An Al atom (bonded to 2 C and Cl, and to O of the surface) of intact adsorbed AlMe2Cl on (10-10) surface of AlN with one OH group bound to each outermost aluminum atom and one hydrogen atom to each outermost nitrogen atom (surface concentration Γ = 1.08 nm⁻²) was studied in r²SCAN ΔSCF on r²SCAN+rVV10 geometries (remark: its lab check passed, but had no case like this; the surface is metastable, as it has a lower form), where its Al 2p3/2 chemical shift referenced to the substrate's own Al 2p3/2 line equals -0.41 eV, its initial-state part of BE(Al 2p3/2) − BE(substrate Al 2p3/2) equals -1.13 eV and its relaxation contribution to the Al 2p3/2 chemical shift with respect to the substrate peak equals 0.72 eV.
An Al atom (in C4H10AlO2; bonded to 2 O, and to 3 O of the surface) of the adsorbed product of the step O-AlMe(OiPr)* + H2O2 → O-Al(OMe)(OiPr)* + H2O (earlier: AlMe2(OiPr) monomer binds at O-H and loses Me as CH4) on α-Al2O3 (0001) (hydroxylated, bridging OH: 15.3 nm⁻²) (surface concentration Γ = 0.73 nm⁻²) was studied in r²SCAN ΔSCF on r²SCAN+rVV10 geometries (remark: its lab check passed, but had no case like this; the product may have lower forms), where its Al 2p3/2 chemical shift referenced to the substrate's own Al 2p3/2 line equals 0.13 eV, its initial-state part of BE(Al 2p3/2) − BE(substrate Al 2p3/2) equals -0.24 eV and its relaxation contribution to the Al 2p3/2 chemical shift with respect to the substrate peak equals 0.37 eV.